Task: estimate the r2SCAN on HSE06 geometries result for a substitutional tin atom next to a substitutional nitrogen atom in diamond (carbon) (charge 0, spin 1/2, about Cs symmetry, nucleus: C with 3 C at 1.49 to 1.50 Å, with the most spin).
Answer: net spin on the atom (in its Voronoi cell) 0.562 electrons

Task: estimate the HSE06 hybrid DFT result for N on P's site next to interstitial H in zinc-blende GaP (F-43m) (charge 0, spin 1/2, about C3v symmetry, nucleus: Ga with 4 P at 2.35 to 2.36 Å, 3.7 Å from the atom with the most spin, mean of 3 alike).
Answer: net spin on the atom (in its Voronoi cell) 0.024 electrons, net s spin on the atom (in its PAW sphere) 0.007 electrons, net p spin on the atom (in its PAW sphere) 0.009 electrons and net d spin on the atom (in its PAW sphere) 0.005 electrons

Q: What does HSE06 hybrid DFT give for an yttrium-on-hafnium substitution next to a fluorine-on-oxygen substitution in zircon-type hafnium silicate (charge -1, spin 1/2, about Cs symmetry, nucleus: Si with 3 O at 1.63 to 1.64 Å and 1 F at 1.95 Å, with the most spin) (remark: this charge is never the stable one)?
A: The net spin on the atom (in its Voronoi cell) is 0.416 electrons, the net s spin on the atom (in its PAW sphere) is 0.067 electrons, the net p spin on the atom (in its PAW sphere) is 0.104 electrons and the net d spin on the atom (in its PAW sphere) is 0.037 electrons.

Task: estimate the HSE06 hybrid DFT result for a vacancy of Ge next to interstitial F in diamond-cubic Ge (Fd-3m) (at the measured lattice, charge -1, spin 1, about Cs symmetry, nucleus: Ge with 4 Ge at 2.45 to 2.47 Å, 4.17 Å from the atom with the most spin, mean of 2 alike) (remark: the ground state is unsure; probably depends on the cell's size).
Answer: net spin on the atom (in its Voronoi cell) 0.035 electrons, net s spin on the atom (in its PAW sphere) 0.005 electrons, net p spin on the atom (in its PAW sphere) 0.016 electrons and net d spin on the atom (in its PAW sphere) 0.001 electrons

Q: What does HSE06 hybrid DFT give for a scandium-on-lanthanum substitution in hexagonal lanthanum oxide (charge -1, spin 1/2, about Cs symmetry, nucleus: La with 7 O at 2.34 to 2.84 Å, with the most spin) (remark: the cell is far too small for this state)?
A: The net spin on the atom (in its Voronoi cell) is 0.092 electrons, the net s spin on the atom (in its PAW sphere) is 0.001 electrons, the net p spin on the atom (in its PAW sphere) is 0.003 electrons, the net d spin on the atom (in its PAW sphere) is 0.040 electrons and the net f spin on the atom (in its PAW sphere) is 0.008 electrons.

Q: What does DD-PBE0 on HSE06 geometries give for an arsenic monovacancy next to a tin-on-gallium substitution in ZB gallium arsenide (charge +1, spin 1/2, about Cs symmetry, nucleus: As with 4 Ga at 2.44 to 2.48 Å, 2.48 Å from the atom with the most spin, mean of 2 alike) (remark: this charge is never the stable one)?
A: The net spin on the atom (in its Voronoi cell) is 0.057 electrons.

Q: What does r2SCAN on HSE06 geometries give for a strontium-on-hafnium substitution next to a niobium-on-hafnium substitution in monoclinic hafnium oxide (P21/c) (charge -2, spin 1/2, about C1 symmetry, nucleus: Hf with 7 O at 2.05 to 2.24 Å, 3.39 Å from the atom with the most spin)?
A: The net spin on the atom (in its Voronoi cell) is 0.007 electrons.

Task: estimate the HSE06 hybrid DFT result for an interstitial hydrogen atom next to a magnesium-on-aluminum substitution in theta-alumina (charge -1, spin 1/2, on the Al site with 6 O at a mean 1.93 Å, about C1 symmetry, nucleus: Al with 4 O at 1.77 to 1.79 Å and 1 H at 1.99 Å, 1.99 Å from the atom with the most spin) (remark: this charge is never the stable one).
Answer: net spin on the atom (in its Voronoi cell) 0.036 electrons, net s spin on the atom (in its PAW sphere) 0.003 electrons, net p spin on the atom (in its PAW sphere) 0.014 electrons and net d spin on the atom (in its PAW sphere) 0.014 electrons

Q: What does PBEsol on HSE06 geometries give for an interstitial lithium atom next to a substitutional gold atom in diamond cubic silicon (Fd-3m) (charge +1, spin 3/2, about C3v symmetry, nucleus: Au with 4 Si at 2.42 to 2.47 Å and 1 Li at 2.47 Å, part of the defect and with the most spin) (remark: the ground state is unsure)?
A: The net spin on the atom (in its Voronoi cell) is 0.369 electrons.

Task: estimate the PBEsol on HSE06 geometries result for a scandium-on-silicon substitution next to an arsenic-on-silicon substitution in 4H-silicon carbide (P63mc) (4H polytype, charge +1, spin 1/2, on the hexagonal site of Si and the quasi-cubic site of Si, about Cs symmetry, nucleus: Si with 4 C at 1.86 to 1.88 Å, 1.86 Å from the atom with the most spin, mean of 2 alike).
Answer: net spin on the atom (in its Voronoi cell) 0.006 electrons

Task: estimate the HSE06 hybrid DFT result for an interstitial hydrogen atom next to a tantalum-on-zirconium substitution in monoclinic zirconia (P21/c) (charge +1, spin 1/2, about C1 symmetry, nucleus: Zr with 7 O at 2.05 to 2.28 Å, 3.43 Å from the atom with the most spin) (remark: this charge is never the stable one).
Answer: net spin on the atom (in its Voronoi cell) 0.006 electrons, net s spin on the atom (in its PAW sphere) 0.001 electrons and net d spin on the atom (in its PAW sphere) 0.005 electrons

Task: estimate the PBEsol on HSE06 geometries result for a tungsten-on-hafnium substitution next to an aluminum-on-zirconium substitution in HZO (HfZrO4) (Pc) (polar orthorhombic phase, Hf and Zr in alternate (001) planes, charge -3, spin 1, about C1 symmetry, nucleus: Zr with 7 O at 2.04 to 2.29 Å, 3.44 Å from the atom with the most spin).
Answer: net spin on the atom (in its Voronoi cell) 0.019 electrons

Task: estimate the PBEsol on HSE06 geometries result for a tin-on-gallium substitution next to a lithium-on-gallium substitution in monoclinic gallium oxide (charge +1, spin 1, on the Ga site with 4 O at a mean 1.84 Å and the Ga site with 6 O at a mean 2.00 Å, about Cs symmetry, nucleus: Sn with 6 O at 2.01 to 2.12 Å, part of the defect, 4.49 Å from the atom with the most spin).
Answer: net spin on the atom (in its Voronoi cell) 0.000 electrons

Task: estimate the DD-PBE0 on HSE06 geometries result for Mn on Al's site in wurtzite AlN (P63mc) (charge +2, spin 1, about C3v symmetry, nucleus: Mn with 4 N at 1.80 to 1.81 Å, part of the defect and with the most spin).
Answer: net spin on the atom (in its Voronoi cell) 2.170 electrons

Task: estimate the PBEsol on HSE06 geometries result for a silicon-on-gallium substitution next to an iron-on-gallium substitution in wurtzite gallium nitride (charge +1, spin 5/2, about C1 symmetry, nucleus: Si with 4 N at 1.77 to 1.79 Å, part of the defect, 3.18 Å from the atom with the most spin).
Answer: net spin on the atom (in its Voronoi cell) 0.015 electrons

Task: estimate the r2SCAN on HSE06 geometries result for a copper-on-yttrium substitution in cubic yttrium oxide (charge +1, spin 1/2, on the Y site with 6 O at a mean 2.28 Å, about C1 symmetry, nucleus: Y with 6 O at 2.21 to 2.37 Å, 2.37 Å from the atom with the most spin).
Answer: net spin on the atom (in its Voronoi cell) -0.005 electrons